Simulation summary

Tc4WSi3 in I4/mcm / r2SCAN meta-GGA / total magnetic moment per atom 0.0 Bohr magnetons per atom
SnHgAgBa4Sb in R3m / HSE06 hybrid DFT / calculated smallest direct gap 0.41 eV